DFT results

Task: estimate the rev-vdW-DF2 with spin-orbit coupling result for an antiparallel-stacked CdI<sub>2</sub> bilayer in the AbC AcB configuration (stacking sequence read from the bottom up, capital letters denote anions) (remark: not checked against measurements).
Answer: calculated band gap E<sub>g</sub> 1.90 eV

Q: What does TASK on r²SCAN+rVV10 geometries give for a zero-bias junction of w-Al<sub>0.67</sub>Sc<sub>0.33</sub>N(0001) with Ti-terminated TiN(111) on both sides (8 cation planes thick, ordered alloy with zigzag chains of the rarer cation, rock-salt TiN strained to fit the film, single domain, with Mg in place of all the outermost cations at its top interface, polarized away from the top interface) (remark: the same calculation in HSE06 missed its lab check; the electrode is strained by up to 5.6%)?
A: The electron SBH at the interface on the tail side of the polarization vector is 2.01 eV, the electron SBH at the interface on the head side of the polarization vector is 2.11 eV, the hole Schottky barrier height with polarization pointing away from the interface is 1.96 eV and the hole barrier Φ<sub>h</sub> at the interface with positive bound polarization charge is 1.86 eV.